Simulation summary

Crystal, Space group, System, Functional, Remark, Isotropic ¹³C hyperfine coupling constant [MHz], "Dipolar part of the ¹³C hyperfine interaction, (A∥ − A_iso)/2 [MHz]", Voronoi atomic spin population ρ [electrons]
4H-SiC, P63mc, "As on Si's site next to interstitial H, 4H polytype, charge +1, spin 1/2, on the quasi-cubic site of Si, about Cs symmetry, nucleus: C with 3 Si at 1.89 to 1.90 Å and 1 As at 1.92 Å, 1.92 Å from the atom with the most spin", DD-PBE0 on HSE06 geometries, this charge is never the stable one, 19.1, 7.59, 0.073